First-principles data

With r2SCAN+rVV10, we obtain for CS2 (carbon disulfide) in P42/mnm, tetragonal (at 2 GPa) (remark: doubtful) a hole mass (harmonic mean over directions) of 0.752 m_e.
Calculations on Li2GeTe3 in Cm, monoclinic (ordered Cm structure) with PBEsol yield a hole mass (harmonic mean over directions) of 0.732 m_e and an energy relative to the Imm2 order of 24.14 meV/atom.
Calculations on PdGeO3 in C2/m, monoclinic with r2SCAN+rVV10 (remark: doubtful) yield a hole mass (harmonic mean over directions) of 3.148 m_e.
Calculations on AuSb3O6 in P2/m, monoclinic (at 15 GPa) with r2SCAN yield a hole mass (harmonic mean over directions) of 1.541 m_e.
With r2SCAN+D3(BJ), we obtain for La2Si2O7 (lanthanum disilicate) in P21, monoclinic (remark: doubtful) a hole mass (harmonic mean over directions) of 2.804 m_e.
With r2SCAN, we obtain for PX-phase PTO (at 20 GPa) a hole mass (harmonic mean over directions) of 0.807 m_e.
Calculations on Cd3PbS2Se2 in R3m, rhombohedral with r2SCAN yield a hole mass (harmonic mean over directions) of 0.722 m_e.
Calculations on ZnGa2SnO6 in R3 (+3% uniaxial strain along [11-20], other dimensions held) with LDA (remark: doubtful) yield a hole mass (harmonic mean over directions) of 2.015 m_e.
With LAK, we obtain for CsSnF3 (cesium tin fluoride) in R3c, rhombohedral a hole mass (harmonic mean over directions) of 1.259 m_e.
As measured, unstrained SiC (α, P63mc) has a hole mass of 1 m_e (weighted average). Calculations on 15R-silicon carbide in R3m, rhombohedral (uniaxial ε_[1-100] = +1.6%, ε_⊥ = 0) with LDA yield a hole mass (harmonic mean over directions) of 0.594 m_e.
With HSE06+D3(BJ), we obtain for C22H8NiO6S12 in P21/c, monoclinic (remark: doubtful: the result may have an error that comes from the set-up or the analysis) a hole mass (harmonic mean over directions) of 1.931 m_e.
Calculations on SiP2O7 in P63/m (+2% biaxial strain in the (0001) plane) with LDA (remark: doubtful) yield a hole mass (harmonic mean over directions) of 1.806 m_e.
With r2SCAN+D3(BJ), we obtain for Ga2TeSe4 in C2/m, monoclinic a hole mass (harmonic mean over directions) of 0.512 m_e.
Calculations on ZrMgN2 in P3m1, trigonal with BLYP yield a hole mass (harmonic mean over directions) of 0.582 m_e.
Calculations on Ga2SiO5 in Pnma, orthorhombic (at 3 GPa) with r2SCAN yield a hole mass (harmonic mean over directions) of 3.025 m_e.
With r2SCAN, we obtain for NbLu2LiO6 in P21/c, monoclinic (+1.6% isotropic strain within the (010) plane) (remark: doubtful) a hole mass (harmonic mean over directions) of 2.439 m_e.
With mBEEF, we obtain for RbAsS3 in Immm, orthorhombic (at the lattice parameters of CsAsS3) a hole mass (harmonic mean over directions) of 1.592 m_e.
With r2SCAN, we obtain for AlAg2NaCl6 in Fm-3m, cubic a hole mass (harmonic mean over directions) of 1.479 m_e.
With PBEsol, we obtain for AlInN2 in P-3m1, trigonal a hole mass (harmonic mean over directions) of 0.938 m_e.
Calculations on Nb2Ba3O8 in R-3m, rhombohedral (at the lattice parameters of Sr3Nb2O8) with PBEsol yield a hole mass (harmonic mean over directions) of 1.249 m_e.
With r2SCAN, we obtain for GeSc2S4 in I-4m2, tetragonal a hole mass (harmonic mean over directions) of 0.185 m_e.
With vdW-DF-cx, we obtain for IBr3 in P-1, triclinic (at the lattice parameters of ICl3) a hole mass (harmonic mean over directions) of 1.649 m_e.
Calculations on Au2AlGaO4 in R-3m with GAM yield a hole mass (harmonic mean over directions) of 0.609 m_e, a shear modulus (Hill average) of 59.34 GPa, a Young's modulus (Hill average) of 155.8 GPa, an elastic constant C11 of 229.7 GPa and an elastic constant C12 of 81.83 GPa.
Calculations on NiPt2Zr3Ge3 in P3m1, trigonal (-1% isotropic strain within the (11-20) plane) with r2SCAN+SOC yield a hole mass (harmonic mean over directions) of 0.467 m_e, an energy relative to the unstrained cell of 3.240 meV/atom and a mean in-plane stress, positive in tension of -2.827 GPa.